DFT results

HfGeS (I4/mmm, no. 139) was studied in r2SCAN, where its 400–700 nm absorption cross section per volume of a sphere in water in the small-particle limit equals 11 μm²/μm³ and its 700–1350 nm absorption cross section per volume of a sphere in water in the small-particle limit equals 8.5 μm²/μm³. SrCuIn₆ (P4/mmm, no. 123) was studied in r2SCAN, where its 400–700 nm absorption cross section per volume of a sphere in water in the small-particle limit equals 11 μm²/μm³ and its 700–1350 nm absorption cross section per volume of a sphere in water in the small-particle limit equals 3.9 μm²/μm³. CsRbTeF₆ (P3, no. 143) was studied in r2SCAN, where its K/μ equals 2.58, its speed of longitudinal sound waves equals 2.93 km/s, its vt equals 1.48 km/s, its Debye velocity equals 1.66 km/s, its ΘD equals 186 K and its minimum phonon thermal conductivity equals 0.46 W m⁻¹ K⁻¹. C₁₆H₁₂Cl₄N₂ (P2₁/c, no. 14) was studied in r2SCAN+rVV10, where its mean Bader effective charge QB of C equals 0.11 e, its mean Bader effective charge QB of H equals 0.07 e, its mean Bader effective charge QB of N equals -0.82 e and its mean Bader effective charge QB of Cl equals -0.22 e. Within r2SCAN+rVV10, RbLaS2 (R-3m) is found to have an elastic shear modulus of 24.4 GPa, a Young's modulus of 61.3 GPa, a Poisson ratio (ν) of 0.26, a mass density of 3.95 g/cm3, a bulk modulus of elasticity of 41.9 GPa and an elastic anisotropy index Aᵁ of 0.59. Within r2SCAN+U, Ba₂Mn(HPO₄)₂(H₂PO₄)₂ (P2₁/c, no. 14) is found to have a stiffness coefficient c44 of 31.0 GPa, a stiffness coefficient c55 of 28.6 GPa, a stiffness coefficient c66 of 33.3 GPa, a stiffness coefficient c15 of -4.5 GPa, a stiffness coefficient c25 of -3.7 GPa and a stiffness coefficient c35 of 1.5 GPa. PtTi₃S₈ (R3̄m, no. 166) was studied in r2SCAN+rVV10, where its enthalpy of formation equals -1.18 eV per atom. LaCrWO₆ (P3̄1c, no. 163) was studied in r2SCAN+U, where its K/μ equals 2.70, its speed of longitudinal sound waves equals 5.81 km/s, its vt equals 2.89 km/s, its Debye velocity equals 3.25 km/s, its ΘD equals 408 K and its minimum phonon thermal conductivity equals 1.2 W m⁻¹ K⁻¹. SrAg₂Au₃ (P6/mmm, no. 191) was studied in r2SCAN, where its bulk resistivity times mean free path along the axis where the product is largest equals 16.2 ×10⁻¹⁶ Ω m². Within r2SCAN+rVV10, YAgTeSe (Cmm2, no. 35) is found to have a stiffness coefficient c44 of 29.1 GPa, a stiffness coefficient c55 of 23.8 GPa and a stiffness coefficient c66 of 20.1 GPa. Within r2SCAN+rVV10, LiAgThSe₃ (Cmcm, no. 63) is found to have an enthalpy of formation of -1.32 eV per atom. Within HSE06, K₂VTe₃O₁₂ (R3̄m, no. 166) is found to have a calculated bandgap of 2.64 eV. Within r2SCAN, Y₄Si₃S₁₂ (R3c, no. 161) is found to have an enthalpy of formation of -1.62 eV per atom. C36H29N3O8 (P1) was studied in r2SCAN+rVV10 shifted to the HSE06 gap, where its refractive index in the long-wavelength limit equals 1.82, its electronic dielectric constant equals 3.30, its index of refraction at 589 nm equals 1.92, its long-wavelength birefringence equals 0.435, its birefringence at a wavelength of 589 nm equals 0.579 and its direct absorption edge (α = 1 μm⁻¹) equals 2.46 eV. Within r2SCAN, Ba₂PtSnO₆ (R3̄m, no. 166) is found to have a V/N of 14.6 Å^3/atom. La4Ir2Sn (Cmcm) was studied in r2SCAN, where its 400–700 nm absorption cross section per volume of a sphere in water in the small-particle limit equals 14 μm²/μm³ and its 700–1350 nm absorption cross section per volume of a sphere in water in the small-particle limit equals 4.9 μm²/μm³.